[r2SCAN] low-density amorphous InGaZnO4 (mass density 5.53 g/cm³) containing an H_i defect, q = -1, d(H–Zn) = 1.65 Å, d(H–In) = 1.85 Å, d_min(H···O) = 2.74 Å (remark: a learned potential made the glass; this method's wavenumbers just missed their lab check): ω_max of H (harmonic) = 1721 cm^-1, H Bader charge = -0.43 e
[r2SCAN+rVV10] Hf0.5Zr0.5O2 (polar orthorhombic Pca2₁) doped with Ba on 3.12% of the cation sublattice and charge-balanced by vacancies on 1.56% of O sites, (001) film, in-plane biaxial strain -2%, a single quasi-random Zr16Hf15BaO63 configuration (remark: not checked against measurements): computed Eg (counting any defect levels) = 4.4 eV
[r2SCAN+rVV10] SiH(NMe2)3 adsorbed on hydroxylated α-Al2O3(0001), with 15.3 bridging OH per nm², 0.73 intact molecules per nm²: deformation energy of the substrate = 0.07 eV, adsorbate preparation energy = 0.38 eV, adsorbate-surface interaction energy relative to the deformed fragments = -1.32 eV, E_ads,nl (nonlocal dispersion part of the adsorption energy) = -0.61 eV
[r2SCAN] interstitial hydrogen in amorphous indium gallium zinc oxide (In:Ga:Zn = 1:1:2) (remark: a learned potential made the glass; not checked against measurements; leaves out levels buried in the valence band; some of its traps are shallow in r2SCAN, and may ionise in a larger cell): standard deviation over sites of the filled Kohn-Sham defect level (charge -1, as a hydroxyl beside two trapped electrons) = 0.31 eV